Calculated properties

Formula	Symmetry	System	Method	Remark	Result
WPd3Cu2	P4/mmm, no. 123	titanium on the tungsten site (Ti_W), 1-in-4 replacement	PET-OMat-S (machine-learned potential)	-	substitution energy -1.30 eV
Pt2Pd4In(100) surface	C2/m, no. 12	film 8.6 angstroms in thickness	r2SCAN	-	work function 4.85 eV
RbScTe2	P6_3/mmc, no. 194	-	r2SCAN	-	hole mass (harmonic mean over directions) 0.368 m_e
Zr5VRu4(110) surface	P4/mmm, no. 123	film 6.8 angstroms in thickness	PBEsol	doubtful	density of states within about 0.2 eV of the Fermi level 0.896 states/eV per atom; spin polarisation near the Fermi level 1.85 %; largest spin moment on one atom 2.119 μB
Li2LaSbO4	Imma, no. 74	-	PBEsol	doubtful: the cell and its end members may not have kept one structure	energy of mixing from LiLaO2 and LiSbO2 in the P4/nmm structure 7.615 meV/atom
TaCoAl5	P4/mmm, no. 123	-	SG4	-	density of states within about 0.4 eV of the Fermi level 0.484 states/eV per atom
Sb4SiS8	F-43m, no. 216	-	PBEsol	-	hole mass (harmonic mean over directions) 0.630 m_e; shear modulus (Hill average) 6.47 GPa; Young's modulus (Hill average) 18.45 GPa; elastic constant C11 55.63 GPa; elastic constant C12 34.55 GPa; elastic constant C44 4.61 GPa
V7Co	I4/mmm	-	PBEsol	-	theoretical band gap 0.00 eV
Z-phase NbCrN(101) surface	-	film 5.5 angstroms in thickness	r2SCAN+rVV10	-	surface energy 3.99 J/m2
Y2MnGa3	P63/mmc	Cu substituting for Mn, 16.7% Cu	HSE06	-	density of states within about 0.4 eV of the Fermi level 0.443 states/eV per atom; spin polarisation near the Fermi level 15.84 %; net spin moment of the cell 21.25 μB; largest spin moment on one atom 4.323 μB
Au8Al	C2/m	-	r2SCAN	-	theoretical band gap 0.00 eV
Sc5Sb4Bi	Immm, no. 71	tin on the antimony site (Sn_Sb) (site 2 of 2), dopant: Sn, 25%	LDA	-	density of states within about 0.4 eV of the Fermi level 0.370 states/eV per atom
CV2	P-3m1, no. 164	silver on the vanadium site (Ag_V), 1-in-18 replacement	PET-MAD-S 1.6 (machine-learned potential)	-	substitution energy 3.82 eV
Pd4Au4Ag	I4/mmm	(100) surface, 16.9 Å film	r2SCAN	-	mean distance to the nearest neighbour 2.782 Å; distance between the film's outermost nuclei 15.49 Å; shortest distance between two atoms 2.679 Å
Hf4ZrC4	I4/m, no. 87	phosphorus on the carbon site (P_C), 1-in-16 replacement	PET-OMat-S (machine-learned potential)	-	substitution energy 0.49 eV
Ge3AsP2	C2/m, no. 12	sheet, thickness of 2 layers	r2SCAN+D3(BJ)	-	ionization energy 5.30 eV
PdNi2InSb	P3m1	-	r2SCAN	-	density of states within about 0.4 eV of the Fermi level 0.505 states/eV per atom
MgHg2Se3(100) surface	Imm2, no. 44	film 4.3 angstroms in thickness	LDA	-	ionization energy 5.79 eV
ordered AuBr0.5I0.5	-	sheet	PBEsol	doubtful	electron affinity 2.99 eV
ZrRhP	Pnma	-	r2SCAN	-	lattice constant a 6.516 Å; lattice constant b 3.800 Å; lattice constant c 7.407 Å
PtNi3	R-3m, no. 166	-	r2SCAN	-	volume 11.9 Å³/atom
AuPd2InSn2(10-10) surface	P-3m1, no. 164	film 15.9 angstroms in thickness	PBEsol	doubtful: the cells may differ in a second way, such as a distortion that only some of them made, so their differences needn't come from the stated change	surface energy 0.49 J/m2
ZrPd2Zn2	-	(100) film, ca. 11 Å thick, in the ordered crystal's own setting, outermost Pd sites occupied by Au	HSE06	-	density of states within about 0.2 eV of the Fermi level 0.530 states/eV per atom
Ti2ZnN MAX phase(10-10) surface	-	film 7.8 angstroms in thickness	r2SCAN	-	density of states within about 0.2 eV of the Fermi level 0.778 states/eV per atom